First-principles data

formula	symmetry	case	theory	remark	largest spin moment on one atom [μB]	measured
InAlAsP	Pmm2	neutral V_As center, 32-atom supercell	PBEsol	-	0.055	-
L12 Pt3Fe	Pm-3m	-	revPBE	-	3.308	ordered moment 3.3 μB (for Fe)
MnTiI6	R3	sheet, 1 layer	rev-vdW-DF2	-	4.201	-
In3Ga2As3Sb2	Cm	neutral V_In center (next to 1 As and 3 Sb), 30-atom supercell	PBEsol+D3	-	0.075	-
vacancy-ordered double perovskite Cs2MoCl6(111) slab	Fm-3m	d_slab = 6.1 Å	r2SCAN	-	1.379	-
Ba2ZrSnO6	P4/mmm	In substituting for Ba, 12.5% In	LDA	doubtful	0.390	-
TiFeI6	R3	atomically thin sheet, 2-layer	r2SCAN+rVV10	-	3.576	-
NiGaS2Br2	Pmm2	-	HSE06	doubtful	0.221	-
skutterudite EuRu4P12	-	-	LDA	-	6.564	-
TiVAl2O6	R-3	-	PBE	-	1.778	-
NiTiCl6	R3	-	LDA	-	1.373	-
LiCr3O8	Pnnm	-	PBEsol+U	not the ground state	2.716	-